Computed values

Formula; Case; Theory; Remark; Result
the reaction BHCl* → BCl* + H* on Rh(111); -; r2SCAN+rVV10//rev-vdW-DF2; "not checked against measurements; the slab's lower magnetic state isn't used"; reaction energy with each species adsorbed separately -0.99 eV
the reaction CCHCHCHCHO* + O* → CCHCHCHCO* + OH* on Ni(111); -; optB88-vdW//rev-vdW-DF2; not checked against measurements; reaction energy with each species adsorbed separately -0.02 eV
splitting of adsorbed SiFI₃ into adsorbed SiFI₂ and one iodine adatom on the silicon-terminated (10-11) plane of hexagonal MoSi₂; -; optB88-vdW//rev-vdW-DF2; "not checked against measurements; an adsorbate has partly split; the surface itself rearranges"; reaction energy with each species adsorbed separately -1.30 eV
(101)-oriented α-cristobalite SiO₂ with surface Si–H species at an areal density of 4.9 nm⁻²; reaction Si-H* + SiMe3(NMe2) → Si-SiMe3* + HNMe2 (SiMe3(NMe2) = (dimethylamino)trimethylsilane), A = 1.63 nm² per cell; ωB97M-V//r2SCAN+rVV10; not checked against measurements; "ΔE, separated reactants → adsorbed products 0.34 eV; reaction energy to the fully separated products, referenced to the separated reactants 0.54 eV; ΔE_des (gaseous product) 0.20 eV"
decomposition of adsorbed Mo(NH)Cl₄ to adsorbed MoCl₄ and NH over the Mo/N-terminated (001) surface of β-Mo₂N; -; RPBE//rev-vdW-DF2; this method puts whole depositions too far uphill; reaction energy with each species adsorbed separately -0.26 eV
COH(a) → OH(a) + C(a) on the platinum (111) surface; -; r2SCAN+rVV10//rev-vdW-DF2; not checked against measurements; reaction energy with each species adsorbed separately 1.10 eV
amorphous Ta2O5 with 4.7 OH per nm²; reaction O-H* + Ru(tmm)(CO)3 → O-Ru(CO)3(tmm·H)* (Ru(tmm)(CO)3 = tricarbonyl(trimethylenemethane)ruthenium), 1.27 nm² cell; optB88-vdW//r2SCAN+rVV10; "not checked against measurements; one patch of a glass that a learned potential made; the slab has a lower form"; ΔE, separated reactants → adsorbed products -1.05 eV
Ru(0001), with a quarter layer of O in hcp hollows (2×2); reaction ZnEt2 → ZnEt* + Et* (dissociative adsorption), 1.01 nm² cell; RPBE//r2SCAN+rVV10; not checked against measurements; "overall reaction energy, from the separated reactants to the product -0.43 eV; reaction energy at the most stable site found, from separated reactants to product -0.31 eV"